1. aqueous cleavage of the Ge-Ge bond of GeH2(GeH3)-GeH3 (a cluster model of germanium) by water (helped by F⁻), 3 further explicit waters, etchant at 1 mol/L, direct path with no adduct: PBE0-D3(BJ)/SMD//B3LYP-D4 (remark: this method missed its lab check) Gibbs energy of the reactant complex relative to the separated reactants (25 °C) 25.2 kJ/mol, Gibbs energy of the intermediate relative to the separated reactants (with the bond broken and a new group on the center, 25 °C) 141.7 kJ/mol, Gibbs energy of the second transition state relative to the separated reactants (2 H transfers, 25 °C) 149.2 kJ/mol, Gibbs energy of the product complex relative to the separated reactants (25 °C) 59.7 kJ/mol
2. Si–Si bond oxidation in SiH₂(OH)-SiH₃ (Si cluster model) by aqueous HO₂⁻, 3 further explicit waters, etchant at 1 mol/L, multistep oxidation: ωB97M-V/SMD//B3LYP-D4 (remark: this method missed its lab check) Gibbs energy of the reactant complex relative to the separated reactants (25 °C) -9.6 kJ/mol, Gibbs energy of the first transition state relative to the separated reactants (Si-O forms, 25 °C) 15.7 kJ/mol, Gibbs energy of the intermediate relative to the separated reactants (adduct, 25 °C) -4.6 kJ/mol, Gibbs energy of the second transition state relative to the separated reactants (Si-O forms, Si-Si breaks, O-O breaks and H transfer, 25 °C) 18.0 kJ/mol, Gibbs energy of the product complex relative to the separated reactants (25 °C) -544.7 kJ/mol
3. reaction of the OH⁻ anion with Si(OH)₃–OSi(OH)₃ (model compound for SiO₂) that cleaves the Si–O linkage in water, 3 further explicit waters, etchant at 1 mol/L, associative path: ωB97M-V/C-PCM//B3LYP-D4 (remark: this method missed its lab check) Gibbs energy of the reactant complex relative to the separated reactants (25 °C) -33.9 kJ/mol, Gibbs energy of the first transition state relative to the separated reactants (Si-O forms and H transfer, 25 °C) 12.3 kJ/mol, Gibbs energy of the intermediate relative to the separated reactants (adduct, 25 °C) -12.4 kJ/mol, Gibbs energy of the second transition state relative to the separated reactants (Si-O breaks, 25 °C) 11.4 kJ/mol, Gibbs energy of the product complex relative to the separated reactants (25 °C) -23.0 kJ/mol
4. reaction of OH⁻(aq) with the low-k SiOCH model cluster Si(OH)F₂-CH₃ that cleaves the Si–C bond, 3 further explicit waters, etchant at 1 mol/L, associative path: r2SCAN-D4/SMD//B3LYP-D4 (remark: this method missed its lab check) Gibbs energy of the reactant complex relative to the separated reactants (25 °C) -24.7 kJ/mol, Gibbs energy of the first transition state relative to the separated reactants (Si-O forms and 2 H transfers, 25 °C) 31.9 kJ/mol, Gibbs energy of the intermediate relative to the separated reactants (adduct, 25 °C) -24.9 kJ/mol, Gibbs energy of the second transition state relative to the separated reactants (Si-C breaks and 2 H transfers, 25 °C) 107.5 kJ/mol, Gibbs energy of the product complex relative to the separated reactants (25 °C) -132.4 kJ/mol
5. aqueous cleavage of the Hf-O bond of Hf(OH)3-OTi(OH)3 (a cluster model of doped or mixed HfO2) by H2O2 (keeping its O-O bond), 3 further explicit waters, etchant at 1 mol/L, a path on which the metal first binds the new group: ωB97M-V/SMD//B3LYP-D4 (remark: this method missed its lab check; includes the metal's uptake of water; the metal may hold too few waters; forms with a further bridge, which can be much lower, were left out) Gibbs energy of the reactant complex relative to the separated reactants (25 °C) -55.7 kJ/mol, Gibbs energy of the first transition state relative to the separated reactants (Hf-O forms and 2 H transfers, 25 °C) 0.1 kJ/mol, Gibbs energy of the first intermediate relative to the separated reactants (with the bond whole and a new group other than water on the metal, 25 °C) -60.8 kJ/mol, Gibbs energy of the second transition state relative to the separated reactants (Hf-O forms and 2 H transfers, 25 °C) -11.4 kJ/mol, Gibbs energy of the second intermediate relative to the separated reactants (with the bond whole and a new group other than water on the metal, 25 °C) -44.7 kJ/mol, Gibbs energy of the third transition state relative to the separated reactants (Hf-O breaks, 25 °C) 9.9 kJ/mol
6. the aqueous cleavage of the Si-N bond of Si(OH)3-NHSi(OH)3 (a cluster model of silicon nitride) by HF2⁻, 3 further explicit waters, etchant at 1 mol/L, associative path: LC-ωPBE-D3(BJ)/SMD//B3LYP-D4 (remark: this method missed its lab check) Gibbs energy of the reactant complex relative to the separated reactants (25 °C) 7.6 kJ/mol, Gibbs energy of the first transition state relative to the separated reactants (Si-F forms, 25 °C) 49.7 kJ/mol, Gibbs energy of the intermediate relative to the separated reactants (adduct, 25 °C) -8.9 kJ/mol, Gibbs energy of the second transition state relative to the separated reactants (Si-N breaks, 25 °C) 4.4 kJ/mol, Gibbs energy of the product complex relative to the separated reactants (25 °C) -29.9 kJ/mol
7. aqueous cleavage of the Ge-Ge bond of Ge(OH)2-Ge on an edge of a ten-atom cage cut from germanium and capped with H, as on a (100) face (a cluster model of germanium) by HF, 3 further explicit waters, etchant at 1 mol/L, associative path: LC-ωPBE-D3(BJ)/SMD//B3LYP-D4 (remark: this method missed its lab check) Gibbs energy of the reactant complex relative to the separated reactants (25 °C) 9.6 kJ/mol, Gibbs energy of the first transition state relative to the separated reactants (Ge-F forms and 2 H transfers, 25 °C) 71.2 kJ/mol, Gibbs energy of the first intermediate relative to the separated reactants (adduct, 25 °C) 72.2 kJ/mol, Gibbs energy of the second transition state relative to the separated reactants (Ge-Ge breaks, 25 °C) 142.3 kJ/mol, Gibbs energy of the second intermediate relative to the separated reactants (with the bond broken and a new group on the center, 25 °C) 140.9 kJ/mol, Gibbs energy of the third intermediate relative to the separated reactants (with the bond broken and a new group on the center, 25 °C) 148.0 kJ/mol
8. Si–Si bond rupture in aqueous medium with OH⁻ as the etching species (silicon represented by the cluster SiH₂(OH)–Si(SiH₃)₃), 3 further explicit waters, etchant at 1 mol/L, associative path: ωB97M-V/C-PCM//B3LYP-D4 (remark: this method missed its lab check) Gibbs energy of the reactant complex relative to the separated reactants (25 °C) -18.2 kJ/mol, Gibbs energy of the first transition state relative to the separated reactants (Si-O forms, 25 °C) 36.2 kJ/mol, Gibbs energy of the first intermediate relative to the separated reactants (adduct, 25 °C) -5.4 kJ/mol, Gibbs energy of the second intermediate relative to the separated reactants (with the bond broken and a new group on the center, 25 °C) -55.3 kJ/mol, Gibbs energy of the third transition state relative to the separated reactants (H transfer, 25 °C) -27.4 kJ/mol, Gibbs energy of the product complex relative to the separated reactants (25 °C) -91.8 kJ/mol
9. Si–N bond cleavage by aqueous HF₂⁻ in the silicon nitride cluster model Si(NHSiH₃)F₂-NHSiH₃, 3 further explicit waters, etchant at 1 mol/L, associative path: ωB97M-V/C-PCM//B3LYP-D4 (remark: this method missed its lab check) Gibbs energy of the reactant complex relative to the separated reactants (25 °C) 27.7 kJ/mol, Gibbs energy of the first transition state relative to the separated reactants (Si-F forms, 25 °C) 35.7 kJ/mol, Gibbs energy of the first intermediate relative to the separated reactants (adduct, 25 °C) -0.1 kJ/mol, Gibbs energy of the second transition state relative to the separated reactants (2 H transfers, 25 °C) 24.8 kJ/mol, Gibbs energy of the second intermediate relative to the separated reactants (adduct, 25 °C) 12.0 kJ/mol, Gibbs energy of the third transition state relative to the separated reactants (Si-F forms, 25 °C) 30.1 kJ/mol
10. aqueous cleavage of the Si-O bond of Si(CH3)-O at a corner of the cage Si4O6, whose other corners bear H (a cluster model of a low-k organosilicate) by HF with H3O⁺, 3 further explicit waters, etchant at 1 mol/L, its parts already together, associative path: r2SCAN-D4/SMD//B3LYP-D4 (remark: this method missed its lab check) Gibbs energy of the reactant complex relative to the separated reactants (25 °C) 32.9 kJ/mol, Gibbs energy of the intermediate relative to the separated reactants (adduct, 25 °C) 69.1 kJ/mol, Gibbs energy of the second transition state relative to the separated reactants (Si-O breaks and 2 H transfers, 25 °C) 71.5 kJ/mol, Gibbs energy of the product complex relative to the separated reactants (25 °C) -51.7 kJ/mol
11. reaction of NH₂O⁻(aq) with the low-k SiOCH model cluster Si(OSiH₃)₂(CH₃)-OSiH₃ that cleaves the Si–O bond, 3 further explicit waters, etchant at 1 mol/L, associative path: ωB97M-V/C-PCM//B3LYP-D4 (remark: this method missed its lab check) Gibbs energy of the reactant complex relative to the separated reactants (25 °C) 41.8 kJ/mol, Gibbs energy of the first transition state relative to the separated reactants (Si-O forms, 25 °C) 47.1 kJ/mol, Gibbs energy of the intermediate relative to the separated reactants (adduct, 25 °C) 3.4 kJ/mol, Gibbs energy of the second transition state relative to the separated reactants (Si-O breaks, 25 °C) 45.0 kJ/mol, Gibbs energy of the product complex relative to the separated reactants (25 °C) 7.1 kJ/mol
12. aqueous cleavage of the Si-N bond of Si(NH2)3-NHSiH3 (a cluster model of silicon nitride) by NH2OH (by its O), 3 further explicit waters, etchant at 1 mol/L, associative path: LC-ωPBE-D3(BJ)/SMD//B3LYP-D4 (remark: this method missed its lab check) Gibbs energy of the reactant complex relative to the separated reactants (25 °C) 11.9 kJ/mol, Gibbs energy of the first transition state relative to the separated reactants (Si-O forms and H transfer, 25 °C) 66.6 kJ/mol, Gibbs energy of the first intermediate relative to the separated reactants (adduct, 25 °C) -2.5 kJ/mol, Gibbs energy of the second intermediate relative to the separated reactants (adduct, 25 °C) 47.5 kJ/mol, Gibbs energy of the third transition state relative to the separated reactants (Si-N breaks and H transfer, 25 °C) 55.2 kJ/mol, Gibbs energy of the product complex relative to the separated reactants (25 °C) -24.1 kJ/mol
13. aqueous Si(CH₂SiH₃)(OH)₂-CH₂SiH₃ + H2O reaction (Si–C cleavage, cluster model of SiC or SiCO), 3 further explicit waters, in pure water, direct path with no adduct: DLPNO-CCSD(T)/CBS//B3LYP-D4 plus ωB97M-V/SMD solvation (remark: this method missed its lab check) Gibbs energy of the reactant complex relative to the separated reactants (25 °C) 12.8 kJ/mol, Gibbs energy of the transition state relative to the separated reactants (Si-O forms, Si-C breaks and 4 H transfers, 25 °C) 199.4 kJ/mol, Gibbs energy of the product complex relative to the separated reactants (25 °C) -66.5 kJ/mol
14. oxidative attack of CH3C(O)OOH on the Ge–H bond of the SiGe model cluster Ge(SiH₃)₃-H in aqueous solution, 3 further explicit waters, etchant at 1 mol/L, one-step oxidation: ωB97M-V/SMD//B3LYP-D4 (remark: this method missed its lab check) Gibbs energy of the reactant complex relative to the separated reactants (25 °C) 24.2 kJ/mol, Gibbs energy of the product complex relative to the separated reactants (25 °C) -329.7 kJ/mol
15. the aqueous cleavage of the Si-O bond of Si(OH)2F-OSiH3 (a cluster model of SiO2) by water (helped by NH3), 3 further explicit waters, etchant at 1 mol/L, associative path: r2SCAN-D4/SMD//B3LYP-D4 (remark: this method missed its lab check) Gibbs energy of the reactant complex relative to the separated reactants (25 °C) -0.2 kJ/mol, Gibbs energy of the first transition state relative to the separated reactants (Si-O forms and H transfer, 25 °C) 34.3 kJ/mol, Gibbs energy of the intermediate relative to the separated reactants (adduct, 25 °C) 2.1 kJ/mol, Gibbs energy of the second transition state relative to the separated reactants (Si-O breaks, 25 °C) 33.7 kJ/mol, Gibbs energy of the product complex relative to the separated reactants (25 °C) -2.7 kJ/mol
16. the aqueous cleavage of the Si-O bond of Si(NH2)2(OH)-OSiH3 (a cluster model of silicon oxynitride) by acid hydrolysis with H3O⁺, 3 further explicit waters, etchant at 1 mol/L, associative path: ωB97M-V/SMD//B3LYP-D4 (remark: this method missed its lab check) Gibbs energy of the reactant complex relative to the separated reactants (25 °C) -12.9 kJ/mol, Gibbs energy of the first transition state relative to the separated reactants (Si-O forms, 25 °C) 4.8 kJ/mol, Gibbs energy of the first intermediate relative to the separated reactants (adduct, 25 °C) -12.8 kJ/mol, Gibbs energy of the second intermediate relative to the separated reactants (adduct, 25 °C) 2.0 kJ/mol, Gibbs energy of the third transition state relative to the separated reactants (2 H transfers, 25 °C) 2.8 kJ/mol, Gibbs energy of the third intermediate relative to the separated reactants (adduct, 25 °C) -69.1 kJ/mol